crystal	case	theory	remark	clamped-ion e33 [C/m2]	ion-relaxation contribution to e33 [C/m2]	frozen-ion elastic constant C33 [GPa]
Hf₀.₅Zr₀.₅O₂ (polar orthorhombic Pca2₁) doped with La on 12.5% of the cation sublattice and charge-balanced by vacancies on 3.12% of O sites	single-domain (111) epitaxial film at +2% in-plane biaxial strain, single Hf₁₄Zr₁₄La₄O₆₂ SQS, 1 ∥ long axis, 3 ∥ polarization defined relative to the fluorite phase	r2SCAN+rVV10	the polar phase is strongly distorted	0.42	-1.05	396
wurtzite GaN with 4.17% Mg and 2.08% Ta on the cation sublattice	fully relaxed, single Ga₄₅Mg₂TaN₄₈ SQS, single domain	r2SCAN+rVV10	-	-0.86	1.71	452
wurtzite GaN alloyed with Y at 50% of the cation sites	fully relaxed, single Ga₂₄Y₂₄N₄₈ SQS, single domain	r2SCAN+rVV10	-	-0.61	3.17	296
wurtzite AlN with Ca on 33.3% of the cation sites and V on 16.7% of the cation sites	stress-free, one quasi-random Al24Ca16V8N48 cell, single domain	r2SCAN+rVV10	-	-0.57	1.34	329
wurtzite GaN:Sc with 25% cation substitution and Sc columns running along the c axis	variable-cell relaxation to zero stress, Ga₃₆Sc₁₂N₄₈ supercell, single-domain state	r2SCAN+rVV10	-	-0.87	2.26	384
wurtzite AlN with Ga on 12.5% of the cation sites and Lu on 12.5% of the cation sites	stress-free, one quasi-random Al36Ga6Lu6N48 cell, single domain	r2SCAN+rVV10	-	-0.54	2.14	427
wurtzite AlN alloyed with Y at 33.3% of the cation sites	(0001) film, -3% epitaxial strain, one Al₃₂Y₁₆N₄₈ SQS supercell, single-domain state	r2SCAN+rVV10	-	-0.69	2.03	390
wurtzite ZnO alloyed with Be at 16.7% of the cation sites	fully relaxed, single Zn₄₀Be₈O₄₈ SQS, single domain	r2SCAN+rVV10	-	-0.66	1.88	340
wurtzite ZnO with Mg on 33.3% of the cation sites	(0001) film at +1% biaxial strain, one quasi-random Zn32Mg16O48 cell, single domain	r2SCAN+rVV10	-	-0.45	2.09	278
ZrO₂ (polar orthorhombic Pca2₁) doped with Zn on 3.12% of the cation sublattice and charge-balanced by vacancies on 1.56% of O sites	fully relaxed, one Zr₃₁ZnO₆₃ special quasirandom structure (SQS), single-domain, x_1 along the long axis and x_3 along P, with P referenced to fluorite	r2SCAN+rVV10	-	0.62	-2.14	416
wurtzite GaN with 2.08% Li and 4.17% Hf on the cation sublattice	fully relaxed, single Ga₄₅Hf₂LiN₄₈ SQS, single domain	r2SCAN+rVV10	-	-0.87	1.79	447
Lu,Nb-codoped polar orthorhombic ZrO₂ (Pca2₁) with 3.12% Lu and 3.12% Nb on the cation sites	fully relaxed, one Zr₃₀LuNbO₆₄ special quasirandom structure (SQS), single-domain, x_1 along the long axis and x_3 along P, with P referenced to fluorite	r2SCAN+rVV10	-	0.66	-2.33	422